zinc-blende SiC, $\mathrm{Fe_{C}}$ defect, charge +2, 2 unpaired electrons, Fe relaxed off the site, like an interstitial beside a vacancy, no free-carrier scattering, 1e20 defects/cm³ / PBEsol (partly with r2SCAN force constants) + T-matrix and Boltzmann transport (remark: the same calculation in r2SCAN missed its lab check on dopants that give free carriers; the defect's scattering is probably a little low; leaves out scattering by the defect's spin or reorientation; may not be converged in the phonon mesh; from a small supercell, whose images affect the defect strongly; rough, as it relaxed to another structure than r2SCAN's; that move may be an artifact of one k-point; rough, as its distortion may be an artifact of one k-point; sensitive to a small gap between the defect's levels) / lattice thermal conductivity (LTC) at T = 200 K 199 W/mK / lattice thermal conductivity (LTC) at T = 400 K 120 W/mK / lattice thermal conductivity (LTC) at T = 600 K 90.1 W/mK